AbA-BcB-CaC-AbA stacked 4-layer MoSe2, planes listed from the bottom, A/B/C for anions, doped via symmetric top and back gates, Fermi-Dirac smearing of 300 K, atomic coordinates frozen / r2SCAN+rVV10 (remark: not checked against measurements) / fraction of free carriers localised on layer 3 from the bottom at an electron concentration of 1×10¹³ cm⁻² 0.24 / fraction of free carriers localised on layer 4 from the bottom at an electron concentration of 1×10¹³ cm⁻² 0.09 / fraction of free carriers localised on layer 1 from the bottom at an electron concentration of 3×10¹³ cm⁻² 0.34 / fraction of free carriers localised on layer 2 from the bottom at an electron concentration of 3×10¹³ cm⁻² 0.25 / fraction of free carriers localised on layer 3 from the bottom at an electron concentration of 3×10¹³ cm⁻² 0.21 / fraction of free carriers localised on layer 4 from the bottom at an electron concentration of 3×10¹³ cm⁻² 0.19